Q: What does r2SCAN meta-GGA give for tetragonal LaFeCoSi2 (space group I-4m2)?
A: The density is 6.28 g/cm³, the cohesive energy is 5.09 eV/atom and the states at Fermi level is 0.651 per eV per atom.

Q: What does r2SCAN+rVV10 give for Na2Hg3S4 (space group P-1)?
A: The density is 5.76 g/cm³, the energy above competing phases is 47 meV/atom and the cohesive energy is 2.44 eV/atom.

Task: estimate the r2SCAN+rVV10 result for Bi2InSe4Cl (space group C2/m).
Answer: density 7.02 g/cm³ and cohesive energy 3.15 eV/atom

Task: estimate the r2SCAN meta-GGA result for CeYNi2P2 (space group P-3m1).
Answer: density 6.53 g/cm³, energy above competing phases -1 meV/atom, cohesive energy 5.34 eV/atom and states at Fermi level 0.47 per eV per atom

Task: estimate the r2SCAN meta-GGA result for LiScF4 (space group I-4m2).
Answer: density 2.77 g/cm³ and cohesive energy 5.37 eV/atom

Q: What does r2SCAN meta-GGA give for Au2InBi2 (space group P63mc) (no spin)?
A: The density is 11.79 g/cm³, the cohesive energy is 2.83 eV/atom and the states at Fermi level is 0.42 per eV per atom.

Task: estimate the r2SCAN+U+rVV10 result for tetragonal Cs3CoCl5 (space group I4/mcm).
Answer: density 3.53 g/cm³ and energy above competing phases -2 meV/atom

Q: What does r2SCAN+rVV10 give for rhombohedral La2TeI2 (space group R-3m)?
A: The density is 5.65 g/cm³, the energy above competing phases is -4 meV/atom and the states at Fermi level is 0.50 per eV per atom.

Task: estimate the DFT (PBE) result for orthorhombic K2MoRe2As3 (space group Amm2).
Answer: density 6.44 g/cm³, energy above competing phases -46 meV/atom, cohesive energy 4.43 eV/atom and states at Fermi level 0.16 per eV per atom

Q: What does r2SCAN+rVV10 give for Ra3(O2)F4 (space group Immm)?
A: The density is 6.90 g/cm³ and the cohesive energy is 4.87 eV/atom.

Q: What does r2SCAN meta-GGA give for orthorhombic InGaS2 (space group Pmn2_1)?
A: The density is 4.47 g/cm³, the energy above competing phases is 54 meV/atom and the cohesive energy is 3.47 eV/atom.

Q: What does r2SCAN+U give for trigonal ZnCo7O8 (space group P3m1)?
A: The density is 5.26 g/cm³ and the energy above competing phases is 6 meV/atom.

Task: estimate the r2SCAN+U result for tetragonal Cs2NaMnBr6 (space group I4/mmm).
Answer: density 4.12 g/cm³, energy above competing phases 34 meV/atom and states at Fermi level 0.07 per eV per atom

Task: estimate the r2SCAN+U result for rhombohedral In3Cr4F12 (space group R-3m).
Answer: density 4.57 g/cm³ and energy above competing phases 121 meV/atom

Task: estimate the DFT (PBE) result for cubic Li2MgTl (space group Fm-3m).
Answer: density 5.17 g/cm³, energy above competing phases 13 meV/atom, cohesive energy 1.88 eV/atom and states at Fermi level 0.32 per eV per atom

Task: estimate the r2SCAN meta-GGA result for UON (space group F-43m).
Answer: density 11.74 g/cm³, energy above competing phases 27 meV/atom and cohesive energy 6.96 eV/atom

Q: What does r2SCAN+U give for KFe4RuO8 (space group P-31m)?
A: The density is 4.73 g/cm³.

Q: What does r2SCAN+U+rVV10 give for monoclinic Sr2CoO3Cl (space group P2_1/m)?
A: The density is 4.88 g/cm³.

Q: What does r2SCAN meta-GGA give for TaFeCoSi (space group F-43m)?
A: The density is 10.87 g/cm³, the energy above competing phases is 146 meV/atom, the cohesive energy is 5.87 eV/atom and the states at Fermi level is 0.19 per eV per atom.

Q: What does r2SCAN meta-GGA give for hexagonal Th3NbIn2Sn3 (space group P6_3/mcm)?
A: The density is 9.52 g/cm³, the cohesive energy is 4.77 eV/atom and the states at Fermi level is 0.668 per eV per atom.

Task: estimate the r2SCAN+rVV10 result for hexagonal Pb2HgCl6 (space group P-6).
Answer: density 6.23 g/cm³, energy above competing phases 50 meV/atom and cohesive energy 2.85 eV/atom

Q: What does r2SCAN meta-GGA give for cubic RbCuH2 (space group Fd-3m)?
A: The density is 4.29 g/cm³, the energy above competing phases is 58 meV/atom and the cohesive energy is 2.46 eV/atom.

Q: What does r2SCAN meta-GGA give for zircon-type ScAsO4 (space group I4_1/amd)?
A: The density is 4.41 g/cm³ and the cohesive energy is 5.51 eV/atom.

Task: estimate the r2SCAN meta-GGA result for Fe2TcGa (space group Fm-3m).
Answer: density 8.91 g/cm³, energy above competing phases 168 meV/atom, cohesive energy 4.60 eV/atom and states at Fermi level 0.55 per eV per atom